Relaxed structures from a DFT study of these cases:
- O on N's site with added H near the interface of Al2O3 on GaN(0001)
- O on N's site near the interface of Al2O3 on GaN(0001)

They can include metastable forms and reference structures, such as a clean host or a free molecule. Learned potentials proposed many of the starting structures, and made any amorphous part.

A periodic cell (Al52Ga75H4N74O80, charge -1), relaxed in HSE06:
285
Lattice="11.4785 0 0 -0.4415 11.47 0 -0.3313 -0.3754 23.6772" pbc="T T T"
N 7.862 5.5 0.022
N 0.794 10.091 0.02
N 8.741 2.458 0.097
N 2.527 4.006 0.064
N 10.956 4.788 0.11
N 4.751 6.269 0.15
N 6.963 8.557 0.138
N 6.541 0.174 0.219
N 0.337 1.689 0.173
N 1.685 7.065 0.239
N 3.908 9.369 0.173
N 10.046 7.837 0.273
N 9.157 10.891 0.267
Ga 5.162 1.486 0.662
Ga 2.159 2.193 0.687
Ga 7.356 3.741 0.662
Ga 4.315 4.472 0.734
Ga 2.546 10.63 0.731
Ga 8.302 0.733 0.841
Ga 10.477 3.009 0.755
Ga 1.226 5.246 0.789
Ga 9.577 6.008 0.787
Ga 6.557 6.753 0.76
Ga 3.484 7.577 0.804
Ga 0.343 8.361 0.819
Ga 5.67 9.832 0.818
Ga 10.968 11.34 0.787
Ga 8.686 9.086 0.873
N 5.187 1.446 2.647
N 2.114 2.201 2.653
N 10.502 2.973 2.703
N 7.396 3.733 2.657
N 4.313 4.494 2.692
N 1.23 5.266 2.73
N 9.611 6.021 2.734
N 6.532 6.791 2.717
N 3.442 7.567 2.738
N 2.542 10.625 2.692
N 10.954 11.377 2.726
N 8.289 0.695 2.764
N 0.353 8.337 2.751
N 8.723 9.095 2.793
N 5.65 9.859 2.751
Ga 3.435 0.938 3.332
Ga 0.355 1.7 3.347
Ga 5.642 3.218 3.323
Ga 2.557 3.973 3.335
Ga 4.765 6.275 3.346
Ga 6.509 0.189 3.36
Ga 8.726 2.488 3.36
Ga 10.936 4.751 3.363
Ga 7.841 5.501 3.35
Ga 1.676 7.054 3.371
Ga 10.059 7.807 3.38
Ga 6.958 8.571 3.397
Ga 3.871 9.361 3.363
Ga 0.797 10.117 3.392
Ga 9.181 10.887 3.39
N 6.519 0.182 5.308
N 3.427 0.935 5.292
N 0.349 1.693 5.304
N 8.741 2.471 5.315
N 5.646 3.224 5.284
N 2.549 3.978 5.3
N 10.941 4.749 5.325
N 7.85 5.517 5.303
N 4.761 6.289 5.3
N 1.667 7.049 5.326
N 10.063 7.808 5.329
N 6.968 8.588 5.339
N 3.869 9.356 5.314
N 0.785 10.107 5.336
N 9.186 10.881 5.337
Ga 5.188 1.448 5.943
Ga 7.409 3.739 5.946
Ga 4.32 4.5 5.918
Ga 1.231 5.259 5.894
Ga 6.532 6.796 5.945
Ga 3.438 7.567 5.943
Ga 11.391 -0.082 5.987
Ga 8.29 0.682 5.956
Ga 2.105 2.197 5.963
Ga 10.51 2.96 5.968
Ga 9.611 6.026 5.958
Ga 0.342 8.323 5.978
Ga 8.746 9.093 5.97
Ga 5.636 9.87 5.953
Ga 2.546 10.629 5.968
N -0.077 -0.087 7.945
N 8.291 0.667 7.91
N 5.175 1.453 7.893
N 2.095 2.202 7.928
N 10.518 2.953 7.932
N 7.415 3.743 7.898
N 4.31 4.513 7.867
O 1.223 5.265 7.924
N 9.61 6.023 7.913
N 6.535 6.817 7.892
N 3.425 7.573 7.896
N 0.343 8.312 7.936
N 8.766 9.091 7.922
N 5.633 9.884 7.902
N 2.533 10.626 7.92
Ga 8.732 2.447 8.536
Ga 5.641 3.233 8.504
Ga 4.767 6.301 8.494
Ga 6.978 8.619 8.513
Ga 3.869 9.369 8.538
Ga 6.512 0.203 8.553
Ga 3.425 0.924 8.582
Ga 0.349 1.675 8.635
Ga 2.608 3.94 8.565
Ga 10.849 4.73 8.608
Ga 7.834 5.532 8.558
Ga 1.688 7.111 8.6
Ga 10.064 7.789 8.591
Ga 0.786 10.094 8.612
Ga 9.194 10.881 8.575
N 5.634 3.258 10.434
N 4.784 6.323 10.419
N 6.989 8.672 10.448
N 6.486 0.251 10.503
N 3.4 0.925 10.542
N 8.74 2.455 10.476
N 2.606 3.974 10.513
N 7.813 5.537 10.524
N 10.067 7.755 10.548
N 3.854 9.376 10.482
N 9.217 10.887 10.526
N 0.345 1.632 10.637
N 10.868 4.742 10.568
N 1.697 7.028 10.568
N 0.803 10.017 10.581
Ga 1.22 5.211 11.001
Ga 7.396 3.721 11.053
Ga 4.385 4.562 11.084
Ga 6.514 6.878 11.068
Ga 3.494 7.589 11.093
Ga 8.773 9.113 11.09
Ga 5.631 9.927 11.059
Ga 8.28 0.673 11.166
Ga 5.147 1.525 11.168
Ga 2.12 2.208 11.211
Ga 10.472 2.921 11.154
Ga 2.538 10.613 11.21
Ga 9.528 6.025 11.29
Ga 0.334 8.239 11.264
Ga -0.51 11.268 11.297
H 8.312 0.637 12.707
O 1.094 5.028 12.837
O 6.582 7.402 12.835
O 4.801 1.937 12.946
O 7.314 3.372 12.88
O 4.772 4.781 12.936
O 3.886 7.513 12.896
O 9.075 8.97 12.927
O 5.333 10 12.879
O 1.838 2.459 13.056
O 10.391 2.997 13.098
O -0.246 10.703 13.1
O 2.558 10.846 13.104
O 9.012 6.145 13.155
O 0.22 7.856 13.183
Al 5.602 3.307 13.748
Al 8.137 7.685 13.663
Al 0.507 3.586 13.789
Al 5.296 8.388 13.805
Al 8.72 2.909 13.89
Al 4.031 6.077 13.921
Al 0.833 6.375 13.938
Al 4.169 10.895 13.936
Al 10.57 9.206 14.069
Al 1.128 11.143 14.306
Al 2.835 2.406 14.539
O 8.647 1.337 14.756
O -0.298 5.241 14.829
O 2.426 6.199 14.762
Al 9.328 5.748 14.922
O 6.968 8.626 14.858
O 5.524 0.472 15.015
O 4.118 3.586 15.011
O 4.253 9.424 14.975
O 5.083 6.869 15.065
O 9.639 7.633 15.116
O 0.413 0.792 15.167
O 3.033 0.759 15.239
O 6.649 2.98 15.232
O 8.964 4.028 15.187
O 0.712 9.64 15.244
O 9.445 10.252 15.219
Al 10.142 0.508 15.359
O 1.347 3.154 15.367
Al 7.016 1.175 15.587
O 7.521 5.946 15.684
Al 7.968 9.641 15.94
Al 6.5 7.329 16.126
Al 7.458 4.223 16.297
Al 4.491 0.842 16.501
Al 2.417 6.485 16.51
O 7.253 11.094 16.548
Al 0.621 1.969 16.631
Al -0.167 5.057 16.626
Al 4.348 3.954 16.736
Al 4.064 9.156 16.66
O 10.326 1.435 16.837
O 2.578 8.214 16.844
O 0.75 6.473 16.916
Al 0.975 9.108 16.892
O 9.728 5.828 16.963
Al 9.615 7.612 17.024
O 7.969 8.284 17.088
O 6.144 1.433 17.204
O 3.816 2.366 17.301
O 5.921 4.512 17.383
O 3.237 5.216 17.416
O 5.324 8.058 17.351
O 10.771 8.896 17.441
O -0.032 3.546 17.507
O 3.973 10.751 17.457
O 8.508 3.82 17.775
Al 9.572 2.464 18.018
Al 7.15 0.365 18.067
O 1.491 1.393 18.118
O 1.552 9.859 18.473
O 8.497 1.188 18.743
Al 9.063 5.358 18.695
Al 3.312 2.33 18.992
O 9.697 7.221 19.001
Al 5.067 7.684 19.065
Al 10.27 9.305 19.121
Al 1.527 -0.018 19.203
Al 5.893 4.645 19.209
O 5.906 10.796 19.242
O 2.132 3.681 19.342
O 8.679 10.124 19.349
O -0.635 11.02 19.312
Al 0.308 3.467 19.38
O 10.71 4.961 19.442
Al 2.929 5.323 19.368
O 4.647 6.018 19.419
O 3.741 8.817 19.416
Al 4.087 10.655 19.35
O 10.559 2.197 19.501
O 1.677 6.647 19.459
O 3.391 0.605 19.59
Al 1.94 8.45 19.646
Al 9.857 0.503 19.671
O 4.807 3.282 19.677
O 7.539 5.21 19.702
Al -0.194 6.666 19.805
O 6.494 8.102 19.933
Al 7.111 9.691 19.86
O 0.115 8.501 20.074
O 1.58 -0.279 21.125
O 6.735 2.105 21.33
O 0.537 3.63 21.299
O 3.049 5.134 21.29
O 3.975 10.625 21.308
O 9.312 0.631 21.399
O 3.397 2.286 21.528
O 5.808 4.781 21.514
O 10.78 6.319 21.544
O 2.039 8.658 21.46
Al 5.242 2.948 21.559
O 8.965 3.861 21.573
Al 7.605 5.135 21.649
O 7.24 9.761 21.626
Al 3.162 0.457 21.667
O 8.02 6.926 21.714
O 4.827 7.648 21.729
O 10.024 9.265 21.72
Al 0.476 9.597 21.757
Al 8.345 2.139 21.892
Al 2.234 3.646 21.856
Al 10.608 4.523 21.908
Al 6.631 8.072 21.884
Al 4.479 5.9 21.969
Al 3.663 9.01 22
Al 9.628 7.529 22.128
Al 8.763 10.479 22.129
H -0.017 1.29 22.831
H 6.247 -0.234 22.878
H 1.349 6.716 22.898
N 3.095 0.513 23.633
N 5.26 2.868 23.629

A periodic cell (Al52Ga75H4N74O80, net moment 1 μB), relaxed in HSE06:
285
Lattice="11.4785 0 0 -0.4415 11.47 0 -0.3313 -0.3754 23.6772" pbc="T T T"
N 7.861 5.5 0.037
N 0.793 10.09 0.033
N 8.74 2.458 0.11
N 2.526 4.007 0.075
N 10.955 4.788 0.122
N 6.962 8.557 0.149
N 6.539 0.174 0.23
N 0.336 1.689 0.188
N 4.748 6.268 0.164
N 3.905 9.367 0.183
N 1.684 7.065 0.253
N 10.045 7.835 0.286
N 9.156 10.891 0.277
Ga 5.16 1.485 0.668
Ga 2.158 2.194 0.694
Ga 7.355 3.74 0.668
Ga 4.313 4.472 0.743
Ga 2.545 10.629 0.737
Ga 8.3 0.732 0.847
Ga 10.475 3.009 0.764
Ga 1.225 5.245 0.796
Ga 9.575 6.007 0.795
Ga 6.556 6.753 0.766
Ga 3.482 7.577 0.812
Ga 0.341 8.361 0.828
Ga 5.668 9.831 0.823
Ga 10.966 11.339 0.793
Ga 8.684 9.086 0.879
N 5.186 1.445 2.659
N 2.113 2.202 2.666
N 10.502 2.974 2.716
N 7.396 3.732 2.669
N 4.31 4.493 2.706
N 1.229 5.266 2.744
N 9.611 6.019 2.747
N 6.531 6.79 2.727
N 2.541 10.625 2.703
N 10.954 11.377 2.735
N 8.289 0.694 2.774
N 3.44 7.567 2.75
N 0.353 8.335 2.763
N 8.723 9.094 2.802
N 5.649 9.858 2.759
Ga 3.434 0.937 3.336
Ga 5.642 3.217 3.326
Ga 2.555 3.973 3.343
Ga 6.508 0.188 3.363
Ga 0.354 1.698 3.352
Ga 8.725 2.487 3.364
Ga 10.936 4.75 3.371
Ga 7.839 5.501 3.354
Ga 4.765 6.276 3.351
Ga 1.675 7.053 3.378
Ga 10.057 7.807 3.383
Ga 6.957 8.571 3.4
Ga 3.87 9.362 3.367
Ga 0.796 10.117 3.397
Ga 9.18 10.886 3.394
N 6.519 0.183 5.314
N 3.426 0.936 5.299
N 0.349 1.693 5.312
N 8.741 2.471 5.323
N 5.645 3.224 5.291
N 2.546 3.979 5.316
N 10.942 4.749 5.339
N 7.85 5.517 5.309
N 4.761 6.29 5.307
N 1.666 7.046 5.34
N 10.063 7.808 5.336
N 6.967 8.588 5.344
N 3.867 9.356 5.32
N 0.785 10.106 5.343
N 9.185 10.881 5.342
Ga 5.187 1.448 5.945
Ga 7.408 3.738 5.947
Ga 4.322 4.501 5.919
Ga 1.229 5.259 5.894
Ga 6.532 6.797 5.946
Ga 3.439 7.568 5.945
Ga 11.39 -0.084 5.989
Ga 8.289 0.681 5.958
Ga 2.103 2.194 5.966
Ga 10.509 2.957 5.971
Ga 9.608 6.028 5.959
Ga 0.34 8.325 5.98
Ga 8.745 9.093 5.971
Ga 5.636 9.871 5.954
Ga 2.546 10.629 5.97
N -0.075 -0.092 7.948
N 8.293 0.668 7.912
N 5.173 1.453 7.894
N 2.092 2.204 7.931
N 10.523 2.954 7.936
N 7.416 3.743 7.899
N 4.308 4.516 7.868
O 1.222 5.263 7.941
N 9.613 6.023 7.914
N 6.539 6.816 7.893
N 3.425 7.569 7.898
N 0.345 8.307 7.938
N 8.766 9.09 7.923
N 5.633 9.882 7.903
N 2.531 10.627 7.922
Ga 8.732 2.446 8.539
Ga 5.642 3.232 8.504
Ga 4.772 6.302 8.495
Ga 6.979 8.619 8.515
Ga 3.87 9.37 8.54
Ga 6.512 0.203 8.553
Ga 3.425 0.925 8.584
Ga 0.348 1.668 8.639
Ga 2.617 3.934 8.567
Ga 10.838 4.727 8.61
Ga 7.835 5.532 8.559
Ga 1.693 7.119 8.602
Ga 10.062 7.792 8.593
Ga 0.787 10.092 8.615
Ga 9.194 10.879 8.578
N 5.632 3.259 10.43
N 4.785 6.322 10.417
N 6.989 8.672 10.447
N 6.487 0.251 10.5
N 3.399 0.928 10.54
N 8.742 2.457 10.475
N 2.601 3.979 10.505
N 7.815 5.536 10.522
N 10.069 7.754 10.545
N 3.853 9.377 10.48
N 9.219 10.887 10.525
N 0.345 1.633 10.634
N 10.874 4.744 10.559
N 1.698 7.027 10.559
N 0.804 10.016 10.58
Ga 1.221 5.215 11.01
Ga 7.394 3.721 11.053
Ga 4.385 4.562 11.083
Ga 6.516 6.878 11.072
Ga 3.498 7.59 11.093
Ga 8.772 9.113 11.095
Ga 5.632 9.927 11.062
Ga 8.28 0.673 11.168
Ga 5.149 1.524 11.167
Ga 2.121 2.209 11.214
Ga 10.472 2.921 11.157
Ga 2.539 10.614 11.213
Ga 9.528 6.028 11.289
Ga 0.335 8.239 11.266
Ga -0.51 11.267 11.301
H 8.314 0.633 12.707
O 1.092 5.035 12.837
O 6.589 7.399 12.835
O 4.802 1.938 12.939
O 7.314 3.374 12.876
O 4.766 4.778 12.929
O 3.888 7.512 12.891
O 9.081 8.966 12.925
O 5.331 9.999 12.878
O 1.838 2.468 13.051
O 10.39 3.006 13.089
O 9.026 6.141 13.146
O -0.242 10.706 13.098
O 2.558 10.842 13.099
O 0.228 7.854 13.172
Al 5.601 3.304 13.749
Al 8.144 7.682 13.668
Al 0.505 3.594 13.796
Al 5.3 8.389 13.809
Al 8.716 2.909 13.893
Al 4.034 6.078 13.921
Al 0.837 6.379 13.946
Al 4.167 10.896 13.941
Al 10.573 9.207 14.075
Al 1.131 11.139 14.313
Al 2.834 2.403 14.539
O 8.652 1.334 14.751
O -0.291 5.236 14.83
O 2.432 6.199 14.76
Al 9.333 5.745 14.924
O 6.971 8.627 14.855
O 5.528 0.475 15.012
O 4.121 3.583 15.008
O 4.256 9.425 14.976
O 5.088 6.87 15.061
O 9.642 7.631 15.11
O 0.416 0.787 15.176
O 3.038 0.751 15.228
O 6.657 2.979 15.226
O 8.969 4.027 15.186
O 0.709 9.63 15.24
O 9.446 10.253 15.217
Al 10.144 0.509 15.367
O 1.349 3.149 15.364
Al 7.021 1.174 15.588
O 7.525 5.948 15.673
Al 7.969 9.643 15.94
Al 6.503 7.33 16.127
Al 7.46 4.225 16.295
Al 4.498 0.842 16.502
Al 2.423 6.491 16.509
Al 0.623 1.975 16.639
Al -0.161 5.067 16.632
O 7.257 11.096 16.55
Al 4.345 3.955 16.735
Al 4.069 9.159 16.664
O 10.326 1.45 16.836
O 2.585 8.217 16.844
O 0.749 6.497 16.893
Al 0.974 9.095 16.892
O 9.731 5.828 16.961
Al 9.615 7.612 17.027
O 7.969 8.282 17.085
O 6.148 1.435 17.202
O 3.814 2.364 17.296
O 5.92 4.514 17.377
O 3.232 5.215 17.415
O 5.326 8.057 17.353
O 10.766 8.9 17.441
O -0.011 3.559 17.511
O 3.975 10.754 17.461
O 8.507 3.823 17.775
Al 9.561 2.462 18.026
Al 7.147 0.364 18.071
O 1.498 1.397 18.125
O 1.549 9.855 18.474
O 8.495 1.185 18.749
Al 9.061 5.359 18.699
Al 3.302 2.326 18.984
O 9.695 7.218 19.001
Al 5.067 7.684 19.068
Al 10.271 9.31 19.121
Al 1.528 -0.02 19.207
Al 5.89 4.643 19.204
O 5.905 10.797 19.247
O -0.635 11.025 19.314
Al 0.307 3.47 19.385
O 2.132 3.68 19.355
Al 2.927 5.323 19.375
O 4.646 6.017 19.421
O 3.74 8.817 19.424
O 8.681 10.123 19.364
Al 4.087 10.655 19.357
O 10.557 2.201 19.503
O 10.706 4.961 19.45
O 1.671 6.646 19.459
O 3.389 0.604 19.599
Al 9.857 0.506 19.68
O 4.804 3.28 19.677
O 7.535 5.206 19.707
Al 1.937 8.45 19.651
Al -0.2 6.667 19.814
O 6.49 8.104 19.942
Al 7.109 9.693 19.87
O 0.109 8.502 20.081
O 1.579 -0.281 21.135
O 6.732 2.103 21.346
O 0.534 3.629 21.31
O 3.046 5.138 21.301
O 3.973 10.624 21.319
O 9.314 0.633 21.41
O 3.4 2.286 21.544
O 5.804 4.779 21.529
O 2.035 8.654 21.468
Al 5.238 2.949 21.559
O 8.962 3.861 21.585
O 10.777 6.32 21.555
O 7.239 9.76 21.637
Al 3.161 0.457 21.672
Al 7.601 5.133 21.651
O 8.017 6.923 21.725
O 4.825 7.646 21.742
O 10.025 9.264 21.739
Al 0.474 9.595 21.764
Al 8.344 2.139 21.901
Al 2.234 3.646 21.861
Al 10.606 4.522 21.915
Al 6.628 8.071 21.89
Al 4.477 5.899 21.98
Al 3.66 9.007 22.005
Al 9.625 7.528 22.138
Al 8.763 10.479 22.136
H -0.018 1.292 22.846
H 6.245 -0.233 22.889
H 1.348 6.715 22.912
N 3.093 0.513 23.646
N 5.259 2.868 23.647

A periodic cell (Al52Ga75H5N74O80), relaxed in r2SCAN:
286
Lattice="11.4785 0 0 -0.4415 11.47 0 -0.3313 -0.3754 23.6772" pbc="T T T"
N 7.854 5.49 0.019
N 0.795 10.079 0.03
N 0.332 1.669 0.149
N 8.733 2.445 0.087
N 2.529 3.993 0.059
N 10.947 4.778 0.097
N 4.752 6.263 0.139
N 6.964 8.549 0.145
N 6.541 0.161 0.226
N 1.686 7.058 0.23
N 3.908 9.356 0.182
N 10.046 7.832 0.277
N 9.155 10.881 0.28
Ga 5.161 1.474 0.659
Ga 2.155 2.17 0.654
Ga 10.474 2.99 0.727
Ga 7.358 3.729 0.658
Ga 4.329 4.463 0.705
Ga 2.547 10.615 0.737
Ga 8.3 0.725 0.844
Ga 1.222 5.236 0.761
Ga 9.568 6.003 0.771
Ga 6.554 6.744 0.759
Ga 3.484 7.562 0.801
Ga 0.343 8.348 0.822
Ga 5.67 9.818 0.825
Ga 10.967 11.327 0.791
Ga 8.685 9.076 0.88
N 2.111 2.16 2.613
N 5.186 1.433 2.652
N 10.501 2.943 2.675
N 7.406 3.719 2.66
N 4.345 4.487 2.652
N 1.23 5.243 2.703
N 9.598 6.019 2.713
N 6.53 6.781 2.721
N 3.437 7.548 2.74
N 2.542 10.603 2.704
N 10.957 11.361 2.735
N 8.288 0.681 2.772
N 0.356 8.316 2.759
N 8.725 9.083 2.804
N 5.647 9.843 2.762
Ga 2.588 3.934 3.233
Ga 3.432 0.921 3.33
Ga 0.359 1.69 3.34
Ga 5.649 3.206 3.316
Ga 10.915 4.731 3.299
Ga 7.84 5.492 3.348
Ga 4.764 6.261 3.341
Ga 6.507 0.176 3.362
Ga 8.733 2.474 3.36
Ga 1.674 7.024 3.365
Ga 10.06 7.791 3.381
Ga 6.959 8.559 3.402
Ga 3.868 9.339 3.37
Ga 0.797 10.097 3.401
Ga 9.181 10.876 3.393
N 2.63 3.905 5.137
N 10.887 4.731 5.224
N 6.518 0.168 5.312
N 3.425 0.913 5.294
N 0.356 1.694 5.307
N 8.748 2.459 5.322
N 5.658 3.212 5.282
N 7.848 5.512 5.305
N 4.757 6.279 5.302
N 1.657 6.985 5.332
N 10.067 7.795 5.337
N 6.969 8.578 5.346
N 3.859 9.326 5.327
N 0.784 10.078 5.35
N 9.19 10.872 5.343
Ga 1.239 5.133 5.729
Ga 5.185 1.438 5.937
Ga 2.12 2.211 5.95
Ga 7.414 3.729 5.942
Ga 4.31 4.481 5.889
Ga 9.621 6.006 5.945
Ga 6.527 6.785 5.945
Ga -0.081 -0.088 5.984
Ga 8.291 0.673 5.954
Ga 10.519 2.976 5.968
Ga 3.416 7.534 5.958
Ga 0.351 8.283 5.993
Ga 8.751 9.082 5.972
Ga 5.631 9.855 5.953
Ga 2.545 10.614 5.973
H 1.215 4.394 7.074
N -0.078 -0.083 7.944
N 8.294 0.67 7.908
N 5.17 1.455 7.887
N 2.098 2.208 7.933
N 10.523 2.981 7.946
N 7.404 3.744 7.897
N 4.261 4.522 7.851
N 9.624 6.018 7.912
N 6.529 6.811 7.893
N 3.401 7.564 7.918
N 8.768 9.086 7.925
N 5.631 9.879 7.901
N 2.53 10.628 7.925
N 0.348 8.308 7.956
Ga 6.51 0.207 8.547
Ga 8.73 2.452 8.542
Ga 5.616 3.244 8.495
Ga 4.755 6.298 8.503
Ga 6.976 8.616 8.517
Ga 3.869 9.371 8.546
Ga 3.421 0.933 8.586
Ga 0.348 1.682 8.635
Ga 2.565 3.965 8.601
Ga 7.834 5.532 8.557
Ga 10.064 7.788 8.606
Ga 0.782 10.104 8.618
Ga 9.192 10.881 8.578
Ga 10.816 4.74 8.701
Ga 1.694 7.19 8.741
O 1.172 5.363 8.794
N 5.634 3.267 10.42
N 4.77 6.33 10.426
N 6.989 8.671 10.448
N 6.487 0.257 10.492
N 3.399 0.93 10.541
N 8.732 2.447 10.479
N 7.804 5.544 10.52
N 3.864 9.393 10.486
N 9.216 10.891 10.525
N 0.345 1.653 10.636
N 2.627 3.956 10.564
N 10.073 7.756 10.562
N 0.795 10.045 10.582
N 10.806 4.734 10.652
N 1.718 7.122 10.699
Ga 1.215 5.244 10.946
Ga 7.392 3.724 11.048
Ga 4.382 4.56 11.096
Ga 6.505 6.877 11.078
Ga 3.513 7.621 11.142
Ga 8.772 9.116 11.1
Ga 5.641 9.936 11.063
Ga 8.273 0.67 11.176
Ga 5.15 1.531 11.158
Ga 2.13 2.215 11.237
Ga 10.455 2.917 11.185
Ga 2.539 10.624 11.21
Ga -0.074 -0.179 11.303
Ga 9.511 6.027 11.318
Ga 0.326 8.283 11.319
H 8.304 0.606 12.71
O 1.093 5.03 12.818
O 6.592 7.401 12.841
O 4.813 1.941 12.931
O 7.322 3.379 12.875
O 4.793 4.793 12.932
O 3.911 7.526 12.927
O 9.074 8.978 12.932
O 5.352 10.006 12.881
O 1.824 2.442 13.075
O 10.386 2.979 13.115
O -0.248 10.718 13.097
O 2.562 10.847 13.098
O 9.013 6.142 13.16
O 0.204 7.873 13.21
Al 5.606 3.312 13.745
Al 8.144 7.689 13.679
Al 0.5 3.604 13.789
Al 5.313 8.393 13.823
Al 8.716 2.907 13.902
Al 4.039 6.073 13.937
Al 0.839 6.374 13.922
Al 4.177 10.897 13.932
Al 10.567 9.217 14.091
Al 1.132 11.165 14.31
Al 2.817 2.421 14.563
O 8.637 1.331 14.757
O -0.298 5.245 14.822
O 2.426 6.199 14.758
Al 9.332 5.743 14.931
O 6.966 8.627 14.87
O 5.516 0.484 15.014
O 4.112 3.603 14.999
O 4.261 9.431 14.978
O 5.087 6.858 15.087
O 9.633 7.636 15.118
O 0.404 0.806 15.169
O 3.02 0.764 15.238
O 6.647 2.984 15.229
O 8.972 4.021 15.199
O 0.711 9.658 15.244
O 9.438 10.254 15.231
Al 10.134 0.512 15.367
O 1.337 3.175 15.38
Al 7.009 1.177 15.596
O 7.528 5.946 15.677
Al 7.958 9.647 15.961
Al 6.502 7.322 16.145
Al 7.455 4.224 16.3
Al 4.483 0.846 16.502
Al 2.416 6.494 16.507
Al 0.608 1.976 16.64
Al -0.158 5.053 16.622
O 7.237 11.098 16.564
Al 4.344 3.969 16.729
Al 4.067 9.162 16.664
O 2.578 8.222 16.84
O 10.313 1.433 16.85
O 0.749 6.475 16.918
Al 0.979 9.123 16.893
O 9.734 5.826 16.966
Al 9.619 7.612 17.029
O 7.968 8.279 17.101
O 6.133 1.448 17.211
O 3.801 2.376 17.279
O 5.918 4.525 17.376
O 3.233 5.223 17.416
O 5.325 8.065 17.359
O 10.773 8.9 17.439
O -0.039 3.548 17.516
O 3.968 10.758 17.459
O 8.496 3.821 17.781
Al 9.555 2.463 18.032
Al 7.133 0.378 18.084
O 1.496 1.397 18.12
O 1.557 9.864 18.478
Al 9.058 5.362 18.697
O 8.483 1.193 18.763
Al 3.293 2.324 18.97
O 9.697 7.226 19.006
Al 5.068 7.681 19.07
Al 10.266 9.303 19.119
Al 1.524 -0.017 19.208
Al 5.888 4.64 19.205
O 2.125 3.681 19.341
O 8.675 10.124 19.347
O 5.898 10.796 19.251
O -0.636 11.02 19.308
Al 0.302 3.464 19.386
Al 2.921 5.323 19.365
O 4.643 6.015 19.429
O 3.74 8.814 19.421
Al 4.084 10.654 19.355
O 10.556 2.193 19.509
O 10.697 4.956 19.465
O 1.672 6.646 19.461
O 3.389 0.605 19.595
Al 1.94 8.449 19.65
Al 9.853 0.497 19.673
O 4.799 3.272 19.662
O 7.531 5.218 19.701
Al -0.194 6.667 19.812
O 6.501 8.094 19.934
Al 7.108 9.689 19.86
O 0.114 8.506 20.078
O 1.576 -0.28 21.134
O 6.727 2.073 21.311
O 0.532 3.615 21.303
O 3.038 5.134 21.291
O 3.978 10.62 21.316
O 9.318 0.623 21.406
O 3.399 2.281 21.537
Al 5.238 2.928 21.539
O 5.803 4.764 21.511
O 2.039 8.652 21.47
O 8.952 3.851 21.565
Al 7.598 5.13 21.639
O 10.787 6.322 21.554
O 7.237 9.759 21.632
Al 3.165 0.452 21.665
O 8.021 6.919 21.72
O 4.83 7.646 21.731
O 10.022 9.265 21.729
Al 2.232 3.638 21.849
Al 0.473 9.59 21.76
Al 8.338 2.125 21.877
Al 10.6 4.517 21.889
Al 6.632 8.069 21.883
Al 4.477 5.897 21.954
Al 3.665 9.004 22.006
Al 9.628 7.528 22.13
Al 8.76 10.476 22.139
H -0.03 1.255 22.806
H 6.247 -0.248 22.882
H 1.352 6.722 22.887
N 3.099 0.494 23.631
N 5.268 2.849 23.62
